{"formula": "Sr3Bi2", "sg": "R-3", "xc": "GGA-PBEsol", "K0 [GPa]": 29}
{"formula": "MgTaAu6", "sg": "No. 123", "case": "+1.2% biaxial strain in the (100) plane", "xc": "HSE", "volume per atom [A^3/atom]": 17.6}